First-principles data

We ran r2SCAN on H at an interstitial site in amorphous InGaZnO₄ formed by cooling at 270 K/ps (H bound to a pair of Zn atoms at distances of 1.67 and 1.68 Å, q = -1, no O closer to H than the one at 2.69 Å) (remark: a learned potential made the glass; this method's wavenumbers just missed their lab check) and found that its highest harmonic wavenumber of H is 1485 cm-1 and its Bader charge of H is -0.42 e.